V₃Rh in Pm3̄n, #223; DFT (r2SCAN); density: 7.94 g cm⁻³; energy relative to competing phases: -89 meV/atom; energy of cohesion: 5.23 eV atom⁻¹; density of states at the Fermi level: 0.50 per eV per atom
CsLuHfO4 in P-1; hybrid DFT (HSE06); calculated minimum direct band gap: 5.35 eV
EuYbPCl in R3̄m, #166; DFT (r2SCAN); bulk modulus B_0: 38 GPa
Sc2MgZnSi2 in Immm; DFT (r2SCAN); density: 3.64 g cm⁻³; energy relative to competing phases: 66 meV/atom; energy of cohesion: 3.99 eV atom⁻¹; density of states at the Fermi level: 0.30 per eV per atom
Na₂LiGaP₂ in P4̄m2, #115; HSEsol; calculated minimum direct band gap: 1.33 eV; density: 2.83 g cm⁻³; energy relative to competing phases: 30 meV/atom
Ti₆PdSb₂ in P6̄2m, #189; PBEsol, from the elastic constants; longitudinal sound velocity v_l (polycrystalline average): 5.71 km s⁻¹; S-wave velocity V_S of the polycrystalline aggregate: 3.08 km s⁻¹; elastic Debye temperature: 393 K
Cu₆NiS₇ in R3, #146; DFT (r2SCAN); volume: 17.1 Å3/atom
spinel-type HgAl₂Se₄; hybrid DFT (HSE06); calculated electronic band gap: 1.44 eV